Computed values

With r²SCAN, we obtain for Sn₂ZnAgTa₂TiGe in #8 (without spin polarization) a formation energy of -0.16 eV/atom.
With r²SCAN, we obtain for GaNb3N6 in F222 a formation energy of -0.68 eV/atom.
With r²SCAN, we obtain for Nb6TcBi in Pm-3 a formation energy of -0.06 eV/atom.
Calculations on the titanium molybdenum rhenium selenide Ti₃Mo₁₈Re₆Se₃₂ in #146 with PBEsol yield a formation energy of -0.57 eV/atom.
With r2SCAN+rVV10, we obtain for Hg₃AsS₄Cl in #186 a formation energy of -0.34 eV/atom.
Calculations on AgGa2As in I4/mcm with r2SCAN+rVV10 yield a formation energy of 0.20 eV/atom.
With r2SCAN+U, we obtain for SrFeSi2O6 in Ama2 a formation energy of -2.89 eV/atom.
With r²SCAN, we obtain for the scandium zirconium oxide Sc₂ZrO₅ in #14 a formation energy of -3.78 eV/atom.
With r2SCAN+U, we obtain for Ti₂Sr₂AsF₅ in #42 a formation energy of -3.03 eV/atom.
Calculations on AgZn2InSe4 in I-42m with r2SCAN+rVV10 yield a formation energy of -0.65 eV/atom.
With r2SCAN+rVV10, we obtain for the niobium molybdenum manganese phosphide NbMoMn₃P₅ in #187 a formation energy of -0.71 eV/atom.
Calculations on intermetallic Ti₂Ni₃Bi₃ in #63 with r2SCAN+rVV10 yield a formation energy of -0.17 eV/atom.
Calculations on BeMn3O4 in I-42m with r2SCAN+U yield a formation energy of -2.18 eV/atom.
Calculations on Zn2GeO3 in Pma2 with r²SCAN yield a formation energy of -1.40 eV/atom.
Calculations on the scandium boride Sc₄B in #166 with r²SCAN yield a formation energy of -0.21 eV/atom.
Calculations on LiBe2AlO4 in I-4 with r²SCAN yield a formation energy of -2.90 eV/atom.
Calculations on the magnesium rhodium hydride Mg₃Rh₂H₁₂ in #147 with r²SCAN yield a formation energy of -0.29 eV/atom.
Calculations on the thorium beryllium silicide Th₂BeSi in #160 with r²SCAN yield a formation energy of -0.38 eV/atom.
With HSE06, we obtain for La2CuTiO6 in P2/c a formation energy of -2.88 eV/atom.
Calculations on SbAs in #198 with r²SCAN yield a formation energy of 0.03 eV/atom.
Calculations on intermetallic Ta₃MoFe₈ in #160 with r²SCAN yield a formation energy of -0.04 eV/atom.
With r2SCAN+rVV10, we obtain for Hg₃AsSe₄I in #186 a formation energy of -0.25 eV/atom.
Calculations on Sn₂ZnAu₂Cu₂Ni₂Ba in #139 with r²SCAN yield a formation energy of -0.31 eV/atom.
With r²SCAN, we obtain for the molybdenum ruthenium phosphide MoRu₃P₂ in #26 a formation energy of -0.55 eV/atom.